Calculated properties

Experiment gives LuTaO4 (phase not stated) at ambient pressure a density of 9.75 g/cm³. When orthorhombic lutetium tantalate (LuTaO4) (space group Cmc21, No. 36) (10 GPa) is calculated with r2SCAN, the cell length a is 3.796 Å, the unit-cell parameter b is 14.54 Å, the c is 5.249 Å, the mass density is 9.630 g/cm³, the mean NN distance is 1.970 Å and the avg. NN distance at the Lu site (7 neighbors) is 2.317 Å.